Simulation summary

Within r2SCAN+rVV10, P4/nmm CuMnAs(001) on Fm-3m NaBr(100) (remark: this method failed a lab check: work of separation) is found to have a work of separation (WoS) of 0.461 J m-2.
rhombohedral NaScO₂(0001) on a rhombohedral RbDyO₂(0001) substrate was studied in r2SCAN+rVV10, where its work of separation (WoS) equals 1.42 J m-2, its closest atomic contact across the interface equals 2.37 Å and its interfacial dipole shift equals 0.860 eV.